monoclinic indium digermanate
functional: TPSS
remark: doubtful
hole mass (harmonic mean over directions): 1.265 m_e

AlGa₂N₃ (space group Imm2), uniaxial strain ε = +1% along [010]
functional: r²SCAN+rVV10+SOC
hole mass (harmonic mean over directions): 0.574 m_e
energy relative to the unstrained cell: 1.037 meV/atom
uniaxial stress, positive in tension: 3.012 GPa

ordered Ba₀.₅Sr₀.₅Sb₂O₆ (space group P2/m), uniaxial strain ε = +2.25% along [100]
functional: PBEsol
remark: doubtful
hole mass (harmonic mean over directions): 4.978 m_e

Hf₃O₈Si (space group Immm), biaxially strained by -2.25% in the (100) plane, cell otherwise fixed
functional: LAK
hole mass (harmonic mean over directions): 1.685 m_e
energy relative to the unstrained cell: 20.47 meV/atom
mean in-plane stress, positive in tension: -12.74 GPa

CsFeS₂ (space group Immm)
functional: r²SCAN+rVV10
hole mass (harmonic mean over directions): 1.317 m_e
largest spin moment on one atom: 3.266 μB

Si₁₁Sn (space group Cm)
functional: RPBE
remark: doubtful: the gap is so narrow that the bands may be inverted
hole mass (harmonic mean over directions): 0.250 m_e

NaLiTa2O6 (space group Cmmm)
functional: TPSS
remark: doubtful
hole mass (harmonic mean over directions): 1.702 m_e

SbSBr (space group Pnma)
functional: PBE+D3(BJ)
hole mass (harmonic mean over directions): 0.689 m_e

cubic perovskite yttrium monoaluminate (space group Pm-3m)
functional: PBE
hole mass (harmonic mean over directions): 0.755 m_e

AlGa₅N₆ (space group P31m)
functional: vdW-DF-cx
hole mass (harmonic mean over directions): 0.438 m_e

O₆Pb₂SnTi (space group Amm2)
functional: PBE
hole mass (harmonic mean over directions): 0.626 m_e

AlAsBN (space group P-6m2)
functional: LDA (VWN)
remark: doubtful
hole mass (harmonic mean over directions): 0.224 m_e

cubic perovskite strontium hafnium oxide, P = 3 GPa
functional: rSCAN
remark: doubtful
hole mass (harmonic mean over directions): 1.232 m_e

Ge₂Sc₂SeTe₄ (space group Cm)
functional: PBEsol
remark: doubtful
hole mass (harmonic mean over directions): 0.490 m_e

Bi₂S₆Ti (space group Fdd2)
functional: LDA
remark: doubtful: it relaxed to a cell whose proportions differ from the given one's by over 8%
hole mass (harmonic mean over directions): 0.408 m_e

silver(I) carbonate (space group P-1), constrained to the Na₂CO₃ lattice
functional: r2SCAN
hole mass (harmonic mean over directions): 1.349 m_e

Ga₅InN₆ (space group Cm), biaxially strained by +1% in the (001) plane
functional: PBEsol
hole mass (harmonic mean over directions): 0.379 m_e
energy relative to the unstrained cell: 2.231 meV/atom
mean in-plane stress, positive in tension: 3.054 GPa

MgSnO2 (space group P4mm)
functional: PBE+rVV10L
hole mass (harmonic mean over directions): 1.739 m_e

B1 magnesium sulphide, biaxially strained by +0.75% in the (111) plane
functional: RPBE
hole mass (harmonic mean over directions): 0.529 m_e

Mg4PbSiO8 (space group F-43m)
functional: PBEsol
remark: doubtful
hole mass (harmonic mean over directions): 3.485 m_e

silver(I) phosphate (space group C2/c)
functional: LDA
hole mass (harmonic mean over directions): 1.562 m_e

KLiTe (space group P4/nmm), +3% biaxial strain in the (001) plane
functional: WC
remark: doubtful
hole mass (harmonic mean over directions): 0.631 m_e

HfZrSn2Se8 (space group C2), -3% biaxial strain in the (010) plane
functional: r2SCAN
remark: doubtful
hole mass (harmonic mean over directions): 0.703 m_e

Al₂InN₄Y (space group Cm)
functional: r2SCAN
remark: doubtful
hole mass (harmonic mean over directions): 0.709 m_e